compound & system & method & remark & result \\
\hline
amorphous HfO$_{2}$ surface at a coverage of 6.7 OH per nm² & Cl atom (bonded to Si; one of 2 alike) of intact adsorbed SiCl2, coverage 0.84 per nm² & r2SCAN ΔSCF on r2SCAN+rVV10 geometries & not checked against measurements; one small patch, and a learned potential made the glass; a bond of the surface opens & Cl 2p3/2 core-level shift (CLS) from the line of Cl bound to Si in gas-phase SiCl$_{2}$ -3.21 eV; initial-state contribution to the Cl 2p3/2 core-level shift relative to Cl bonded to Si in gas-phase SiCl$_{2}$ -2.09 eV; screening contribution to the Cl 2p3/2 binding energy shift with respect to Cl bound to Si in gaseous SiCl$_{2}$ -1.12 eV \\
hydroxyl-covered monoclinic ZrO$_{2}$(001) with a bridging OH density of 7.5 × 10¹⁴ cm⁻² & Cl atom (in CH3AlCl; bonded to Al, and to Zr of the surface; accepting an H bond from O) of the adsorbed product of the step O-H* + AlMe2Cl → O-AlMeCl* + CH4, coverage 0.93 per nm² & r2SCAN ΔSCF on r2SCAN+rVV10 geometries & not checked against measurements; the product may have lower forms & core-level Cl 2p3/2 binding-energy shift relative to Cl bonded to Al in gaseous AlMe2Cl -1.95 eV; initial-state part of the Cl 2p3/2 shift (relative to Cl bonded to Al in gaseous AlMe2Cl) -0.35 eV; final-state (screening) part of the Cl 2p3/2 shift (relative to Cl bonded to Al in gaseous AlMe2Cl) -1.60 eV \\
SiO$_{2}$(101) (α-cristobalite, 4.9 OCH$_{3}$ nm⁻²) & Cl atom (in Cl3Si; bonded to Si; one of 3 alike) of reacted SiCl4 (split into Cl3Si (on O) and CH3Cl (with CH3 from the slab, with no bond to the surface)), coverage 0.61 per nm² & PBEsol ΔSCF on r2SCAN+rVV10 geometries & not checked against measurements; other products may be lower & Cl 2p3/2 core-level shift (CLS) from the line of Cl bound to Si in gas-phase SiCl$_{4}$ -1.42 eV \\